First-principles data

crystal, space group, case, theory, remark, result, experiment
InAlS2, C2/c, -, hybrid DFT (HSE06), -, theoretical band gap 1.38 eV, -
Na2LiP, P63/mmc, -, DFT-PBEsol, -, E_f -0.45 eV atom⁻¹, -
rhombohedral nickel trifluoride, "R-3c, No. 167", -, HSE12s, -, maximum atom-resolved spin moment 1.256 μB, -
half-Heusler TiPtGe, F-43m, at 15 GPa, SCAN, -, theoretical minimum direct band gap 2.223 eV, -
CoAu3, P4/mmm, -, AM05, not the ground state, average volume per atom 15.6 Å^3/atom, -
gamma-tellurium dioxide, -, [100] axis strained uniaxially by -2.4%, DFT-PBEsol, -, εs 19.0, "unstrained TeO2 (P41212): static permittivity 23.4 (single crystal, 298 K)"
CaZn4Se4Te, "Imm2, No. 44", -, DFT (r2SCAN), -, theoretical band gap 1.54 eV, -
strontium indium sulfide, "I422, No. 97", -, hybrid DFT (HSE06), doubtful: it includes the strain energy of another functional's geometry, E_f -1.14 eV atom⁻¹, -
Se2S, "C2, No. 5", +1.2% biaxial strain parallel to (010), HSE06+D3(BJ), -, theoretical band gap 1.98 eV, -
Na2PdH6, "Fm-3m, No. 225", -, DFT-PBEsol, -, average volume per atom 10.5 Å^3/atom, -
AgCuAl2, "R3m, No. 160", -, AM05, doubtful, average vF 7.668 10⁵ m/s, -
La2InTe, "P4/mmm, No. 123", -, DFT (r2SCAN), -, average volume per atom 35.0 Å^3/atom, -
PtSi2, "Pnnm, No. 58", -, r2SCAN+rVV10, -, E_f -0.42 eV atom⁻¹, -
Si2CGe, "I-42d, No. 122", -1.5% biaxial strain parallel to (001), DFT-PBEsol, -, theoretical band gap 0.50 eV, -
ZrTiSi2, P21/m, -, DFT (r2SCAN), -, minimum pair distance r_min around Ti sites 2.607 Å, -
NaScCdCl6, "P3, No. 143", -, DFT (LDA), -, average volume per atom 19.8 Å^3/atom, -